Calculated properties

## MgZn3O4 (P3m1)
PBE results
hole mass (harmonic mean over directions): 0.662 m_e